Computed values

Crystal & Case & Theory & Remark & ¹¹⁵In nuclear quadrupole coupling constant (C_Q) [MHz] \\
\hline
amorphous InGaZnO4 of low density (5.53 g/cm³) & In atom (bonded to 4 O at 2.01 to 2.12 Å), defect-free, quenched sample 5 & HSE06 on r2SCAN geometries & such values missed their lab check, which had only other elements; a learned potential made the glass & -291 \\